DFT results

Calculations on an ordered monolayer of the phosphonic acid C12H27O3P (R-PO(OH)2 → RPO3* + H2, R = dodecyl) on bare Cu(111) (4.55 molecules per nm², 1 per cell) with rev-vdW-DF2 (remark: this kind of calculation missed its lab check; such tilts were far too large) yield a chain tilt angle from the surface normal of 38 deg.